DFT results

Within SCAN+rVV10, GaAl5P5As [Cm] (+1% isotropic strain within the (001) plane) is found to have an average volume per atom of 21.0 Å3/atom.
Within optB88-vdW, ReTe2 [P63/mmc] is found to have an average volume per atom of 27.8 Å3/atom.